* an O vacancy holding one H in amorphous InGaZnO4 of low density (5.53 g/cm³), mean over 3 sites with 2 In + 1 Ga around the site, Fermi level at the conduction band minimum, against ½O2 and ½H2: HSE (remark: a learned potential made the glass; not checked against measurements; some of its traps are shallow in r2SCAN, and may ionise in a larger cell) formation energy (charge -1) 3.74 eV